Computed values

zincblende indium phosphide [F-43m], chlorine substituting for phosphorus by HSE06 => distance from the Cl atom to its nearest neighbour, In (charge 0) 2.56 Å, displacement of the Cl atom from the lattice site (charge 0) 1.14 Å